- amorphous phase of InGaZnO4 (3 K/ps quench), O atom (bonded to 3 In and 1 Zn; 3.26 Å from the defect) at interstitial H (charge -1; as a hydroxyl; nearest metals Ga at 2.4 Å, Zn at 2.6 Å, Ga at 2.6 Å, In at 2.7 Å and In at 2.9 Å): r²SCAN (remark: such values missed their lab check; a learned potential made the glass; metals trap two of the electrons, and in HSE06 such forms are almost never as stable as charge +1; includes a lasting rearrangement of the glass) quadrupole coupling C_Q of ¹⁷O -1.87 MHz, field-gradient asymmetry η 0.52